DFT results

ZnF2 (110) surface, ligand transfer F* + SiHCl(CH3)2 → Cl* + SiHF(CH3)2, which hands Cl to a top Zn atom (originally bonded to 5 F), 1.65 nm² cell
functional: HSE06-D3(BJ)//r²SCAN+rVV10
remark: not checked against measurements
adsorption energy before reaction (negative if bound): -1.06 eV
reaction energy ΔE = E(separated products) − E(separated reactants): -0.50 eV
reaction energy before product desorption, relative to the separated reactants: -1.02 eV
product desorption energy: 0.53 eV
ΔE_rxn (separated reactants → separated products, lowest-energy surface configuration found): -0.60 eV

clean InP(110) surface, reaction Al(CH3)3(g) → Al(CH3)2* + CH3* (dissociative adsorption; Al(CH3)2 goes to the P atom and CH3 to the In atom) at two bonded surface atoms (bare In and bare P), 1.47 nm² cell
functional: HSE06-D3(BJ)//r²SCAN+rVV10
remark: not checked against measurements
reactant adsorption energy (negative if bound): -1.57 eV
reaction energy ΔE_r with respect to the isolated reactants: -1.51 eV